We ran r²SCAN+rVV10 on one Sb atom on a perfect InSe monolayer without a substrate (at the top of the penetration barrier) and found that its perpendicular distance from the mid-plane of the sheet is 0.57 angstrom, its net Bader charge of Sb is -0.07 e, its Hirshfeld spin moment of Sb is 0.41 μ_B, its net magnetic moment (spin) is 1 μ_B, its nearest-neighbor Sb–Se distance is 2.58 angstrom and its nearest-neighbor Sb–In distance is 2.81 angstrom.
We ran r²SCAN+rVV10 on one In atom on a perfect InSe monolayer without a substrate (at the site where it adsorbs) (remark: this method missed its lab check) and found that its perpendicular distance from the mid-plane of the sheet is 4.72 angstrom.
We ran r²SCAN+rVV10 on one Ti atom on free-standing monolayer 1H-WSe2 with two neighbouring empty Se columns (where it lands) (remark: this method missed its lab check) and found that its perpendicular distance from the mid-plane of the sheet is 1.72 angstrom.
When one Rh atom on a perfect InSe monolayer without a substrate (at the top of the penetration barrier) is calculated with r²SCAN+rVV10, the perpendicular distance from the mid-plane of the sheet is 1.83 angstrom, the net Bader charge of Rh is -0.20 e, the Hirshfeld spin moment of Rh is 0.60 μ_B, the net magnetic moment (spin) is 1 μ_B, the nearest-neighbor Rh–In distance is 2.47 angstrom and the nearest-neighbor Rh–Se distance is 2.51 angstrom.
When Cr single atom on pristine 1T-phase PtS₂ monolayer, free-standing (at the site of strongest binding) is calculated with r²SCAN+rVV10, the perpendicular distance from the mid-plane of the sheet is 0.52 angstrom, the net Bader charge of Cr is 1.36 e, the Hirshfeld spin moment of Cr is 2.68 μ_B, the net magnetic moment (spin) is 2 μ_B, the nearest-neighbor Cr–S distance is 2.26 angstrom and the nearest-neighbor Cr–Pt distance is 2.43 angstrom.
We ran r²SCAN+rVV10 on one Rh atom on free-standing monolayer h-BN with a six-atom hole (one ring) whose 6 rim atoms each carry one H (where it lands) (remark: this method missed its lab check) and found that its perpendicular distance from the mid-plane of the sheet is 1.68 angstrom.
We ran r²SCAN+rVV10 on single Zn atom on free-standing ML 1H-MoSe₂ with a pair of nearest-neighbour vacant Se columns (at the site where it adsorbs) (remark: this method missed its lab check) and found that its perpendicular distance from the mid-plane of the sheet is 1.23 angstrom.
When one Ti atom on a perfect GaSe monolayer without a substrate (at the site of strongest binding) is calculated with r²SCAN+rVV10 (remark: a lower state that displaces an atom of the sheet isn't counted), the perpendicular distance from the mid-plane of the sheet is 0.00 angstrom, the net Bader charge of Ti is 1.05 e, the Hirshfeld spin moment of Ti is 1.35 μ_B, the net magnetic moment (spin) is 2 μ_B, the nearest-neighbor Ti–Ga distance is 2.51 angstrom and the nearest-neighbor Ti–Se distance is 2.78 angstrom.